Simulation summary

- Al3AgCa3Ge2 [P-62m]: r2SCAN principal component of the electric field gradient at the aluminum site -1.37 ×10²¹ V/m², aluminum electric field gradient (EFG) asymmetry parameter 0.26, size of the Al NMR quadrupolar coupling C_Q 4.84 MHz, highest pure quadrupole resonance frequency of aluminum 1.43 MHz, principal component of the electric field gradient at the germanium site -12.8 ×10²¹ V/m², germanium electric field gradient (EFG) asymmetry parameter 0.00
- Al2Ba3N4 [C2/c]: r2SCAN shifted to the HSE06 gap b-axis refractive index at 589 nm 2.55, n (λ = 589 nm, E at 24° to c) 2.57, n (λ = 589 nm, E at 21° to a) 2.72
- Bi2NiFeHf2 [I-42d]: r2SCAN average Bader charge of Hf 1.46 e, average Bader charge of Fe -0.90 e, average Bader charge of Ni -0.95 e, average Bader charge of Bi -0.54 e
- PtRh3Mg4 [I4/mmm]: r2SCAN plasma energy ħω_p 6.24 eV, rms electron group velocity at E_F 7.53 ×10⁵ m/s, figure of merit ρ_0λ 9.88 ×10⁻¹⁶ Ω m², lowest plasma frequency ω_p 6.11 eV, highest plasma frequency ω_p in any direction 6.31 eV, best-axis ρλ 9.58 ×10⁻¹⁶ Ω m²
- Pd2YbSi2 [I4/mmm]: r2SCAN plasma energy ħω_p 4.33 eV, rms electron group velocity at E_F 3.41 ×10⁵ m/s, figure of merit ρ_0λ 11.8 ×10⁻¹⁶ Ω m², lowest plasma frequency ω_p 4.16 eV, highest plasma frequency ω_p in any direction 4.66 eV, best-axis ρλ 10.4 ×10⁻¹⁶ Ω m²
- Ga2Te2S [Cc]: r2SCAN+rVV10 centre of gravity of the occupied Te 5p states with respect to the top of the valence band -2.94 eV, occupation n_3p per S atom 4.5, centre of gravity of the occupied S 3p states with respect to the top of the valence band -4.21 eV
- Ta2PdSe2S4 [C2/m]: r2SCAN+rVV10 L* value 66, a* (CIELAB colour) 0.00, b* value -2, metric chroma C*_ab 2
- C9H6O8Pb2 [P-1]: r2SCAN+rVV10 elastic stiffness C45 5.3 GPa, elastic stiffness C46 -2.2 GPa, elastic stiffness C56 0.0 GPa
- W2MnRbO8 [C2/m]: r2SCAN+U average Bader volume of Rb 25.5 Å³, average Bader volume of Mn 7.7 Å³, average Bader volume of W 12.1 Å³, average Bader volume of O 18.2 Å³
- C7H8O3S [P2_12_12_1]: r2SCAN + spin-orbit coupling VB spin splitting 0.00 meV, spin splitting Δ_CB 0.00 meV
- NbSr3As3O [Pnma]: r2SCAN+rVV10 average Bader volume of Sr 20.1 Å³, average Bader volume of Nb 16.6 Å³, average Bader volume of As 42.2 Å³, average Bader volume of O 17.4 Å³
- W3GaAl3Ge2 [C2]: r2SCAN plasma energy ħω_p 2.81 eV, rms electron group velocity at E_F 4.18 ×10⁵ m/s, figure of merit ρ_0λ 28.4 ×10⁻¹⁶ Ω m², lowest plasma frequency ω_p 2.24 eV, highest plasma frequency ω_p in any direction 3.61 eV, best-axis ρλ 17.8 ×10⁻¹⁶ Ω m²
- BiYCaSrO6 [P-1]: r2SCAN occupation n_2p per O atom 5.1, centre of gravity of the occupied O 2p states with respect to the top of the valence band -1.27 eV
- Ga9Ir2 [Pc]: r2SCAN rigidity modulus 60.3 GPa, Young's modulus E 153 GPa, Poisson's ratio σ 0.27, ρ 9.32 g/cm3, incompressibility K 108 GPa, universal anisotropy index (5G_V/G_R + K_V/K_R − 6) 0.36
- Y3CeK4Se8 [R-3m]: r2SCAN+rVV10 opposite-spin valence band edge below the VBM 1.48 eV, opposite-spin conduction band edge above the CBM 0.04 eV
- Th2BeSrN4 [Cmcm]: r2SCAN shifted to the HSE06 gap calculated onset energy in excess of the band gap E_g 0.74 eV, direct absorption onset at α = 10 μm⁻¹ 3.30 eV, direct optical absorption coefficient α at λ = 589 nm 0.00 per μm, theoretical maximum power conversion efficiency of a 0.5 μm thick solar cell from direct absorption 6.0 %